## bare W(110) surface, reaction C6H6 → C6H5* + H* (by C-H scission), 1.13 nm² cell, gas at 10 Pa
transition-state theory on optB88-vdW//r²SCAN+rVV10 results
remark: r2SCAN+rVV10 missed its lab check on sticking probabilities; assumes that the H is carried off
log₁₀ of the net reaction rate per surface site (s⁻¹) at 150 °C, side reactions ignored: 4.2
log₁₀ of the net reaction rate per surface site (s⁻¹) at 250 °C, side reactions ignored: 4.4
log₁₀ of the net reaction rate per surface site (s⁻¹) at 350 °C, side reactions ignored: 4.4
log₁₀ of the net reaction rate per surface site (s⁻¹) at 450 °C, side reactions ignored: 4.3

## methylated amorphous SiO₂ with 2.8 × 10¹⁴ Si-CH₃/cm² and 1.4 × 10¹⁴ OH/cm² (SiOCH model), reaction O-H* + Ru(acac)3 → O-Ru(acac)2* + Hacac (Ru(acac)3 = tris(acetylacetonato)ruthenium) at a full inhibitor layer of acetic acid (bound by AcOH + OH* → C2H3O2* + H2O; 0.7 per nm²), 1.45 nm² cell, gas at 10 Pa
transition-state theory on HSE06-D3(BJ)//r²SCAN+rVV10 results
remark: not checked against measurements; crowded by its periodic images; one patch of a glass that a learned potential made; the slab may have a lower form; with estimated vibrations
log₁₀ of the net reaction rate per surface site (s⁻¹) at 150 °C, side reactions ignored: -21.7
log₁₀ of the net reaction rate per surface site (s⁻¹) at 250 °C, side reactions ignored: -18.5
log₁₀ of the net reaction rate per surface site (s⁻¹) at 350 °C, side reactions ignored: -16.3

## amorphous Si₃N₄ film surface with NH₂ and NH site densities of 4.3 and 4.3 nm⁻², respectively, reaction CH3O3S* + H2 → MeSO3H + H* at a full inhibitor layer of methanesulfonic acid (bound by MeSO3H + NH2* → CH3SO3* + NH3; 3.4 per nm²), 1.16 nm² cell, gas at 10 Pa
transition-state theory on r²SCAN+rVV10 results
remark: this method missed its lab check on layers' densities and losses; its edge-sharing tetrahedra may be unusually reactive; one patch of a glass that a learned potential made; the loss may only thin the layer; the slab has a lower form
log₁₀ of the net reaction rate per surface site (s⁻¹) at 150 °C, side reactions ignored: -23.1
log₁₀ of the net reaction rate per surface site (s⁻¹) at 250 °C, side reactions ignored: -18.3
log₁₀ of the net reaction rate per surface site (s⁻¹) at 350 °C, side reactions ignored: -15.1
log₁₀ of the net reaction rate per surface site (s⁻¹) at 450 °C, side reactions ignored: -12.7

## amorphous HfO2 with 6.7 OH per nm², reaction OH* + benzotriazole → C6H4N3* + H2O, 1.19 nm² cell, gas at 10 Pa
transition-state theory on rev-vdW-DF2//r²SCAN+rVV10 results
remark: this method missed its lab check on sticking probabilities; a lower path may exist; one patch of a glass that a learned potential made; other bonds change too; the product can fall back, so it assumes a further step that takes 1 s
log₁₀ of the net reaction rate per surface site (s⁻¹) at 150 °C, side reactions ignored: -3.4
log₁₀ of the net reaction rate per surface site (s⁻¹) at 250 °C, side reactions ignored: -3.9
log₁₀ of the net reaction rate per surface site (s⁻¹) at 350 °C, side reactions ignored: -2.9
log₁₀ of the net reaction rate per surface site (s⁻¹) at 450 °C, side reactions ignored: -2.1

## amorphous Al₂O₃ with 7.2×10¹⁴ OH/cm², reaction SiHCl3 → SiHCl2* + Cl*, 1.11 nm² cell, gas at 10 Pa
transition-state theory on HSE06-D3(BJ)//r²SCAN+rVV10 results
remark: r2SCAN+rVV10 missed its lab check on sticking probabilities; a product has no bond to the surface, and might desorb; includes a surface proton's move; one patch of a glass that a learned potential made; other bonds change too; the product can fall back, so it assumes a further step that takes 1 s; the slab has a lower form; with estimated vibrations
log₁₀ of the net reaction rate per surface site (s⁻¹) at 150 °C, side reactions ignored: 1.1
log₁₀ of the net reaction rate per surface site (s⁻¹) at 250 °C, side reactions ignored: -1.7
log₁₀ of the net reaction rate per surface site (s⁻¹) at 350 °C, side reactions ignored: -3.6
log₁₀ of the net reaction rate per surface site (s⁻¹) at 450 °C, side reactions ignored: -5.0

## bare Cu(111) surface, reaction HfCp(NMe2)3 → C11H22HfN3* + H* (by C-H scission; HfCp(NMe2)3 = (cyclopentadienyl)tris(dimethylamido)hafnium) at a full inhibitor layer of trichloro(propyl)silane (bound by Si(nPr)Cl3 → SiC3H7Cl2* + Cl*; 2.0 per nm²), 1.48 nm² cell, gas at 10 Pa
transition-state theory on rev-vdW-DF2//r²SCAN+rVV10 results
remark: not checked against measurements; a product has no bond to the surface, and might desorb; assumes that the H is carried off; the inhibitors move aside, over an unknown barrier; with estimated vibrations
log₁₀ of the net reaction rate per surface site (s⁻¹) at 150 °C, side reactions ignored: -3.0
log₁₀ of the net reaction rate per surface site (s⁻¹) at 250 °C, side reactions ignored: -2.9
log₁₀ of the net reaction rate per surface site (s⁻¹) at 350 °C, side reactions ignored: -2.8

## pristine TiN(100), reaction WF6 → WF6* (between the inhibitors) at a full inhibitor layer of butanethiol (bound by BuSH → C4H9S* + ½ H2; 5.6 per nm²), less one molecule per cell,, 1.78 nm² cell, gas at 10 Pa
transition-state theory on rev-vdW-DF2//r²SCAN+rVV10 results
remark: not checked against measurements; from a constrained structure, not a true saddle; the inhibitors move aside, over an unknown barrier; the product can fall back, so it assumes a further step that takes 1 s; the reference layer relaxed to a lower form; the top may be a constrained point on the way into the layer; with estimated vibrations
log₁₀ of the net reaction rate per surface site (s⁻¹) at 250 °C, side reactions ignored: -3.5
log₁₀ of the net reaction rate per surface site (s⁻¹) at 400 °C, side reactions ignored: -5.8
log₁₀ of the net reaction rate per surface site (s⁻¹) at 550 °C, side reactions ignored: -7.3

## Cu₂O(100) with 5.6 bridging OH/nm² (model of native copper oxide), reaction Ru(EtCp)2 → C14H17Ru* + H* (by C-H scission; Ru(EtCp)2 = bis(ethylcyclopentadienyl)ruthenium) at a full inhibitor layer of acetic acid (bound by AcOH + OH* → C2H3O2* + H2O; 5.6 per nm²), 1.43 nm² cell, gas at 10 Pa
transition-state theory on HSE06-D3(BJ)//r²SCAN+rVV10 results
remark: not checked against measurements; a higher saddle may lie on the way; its electronic state is in doubt; other bonds change too; the product can fall back, so it assumes a further step that takes 1 s; with estimated vibrations
log₁₀ of the net reaction rate per surface site (s⁻¹) at 150 °C, side reactions ignored: -44.3
log₁₀ of the net reaction rate per surface site (s⁻¹) at 250 °C, side reactions ignored: -38.5
log₁₀ of the net reaction rate per surface site (s⁻¹) at 350 °C, side reactions ignored: -34.5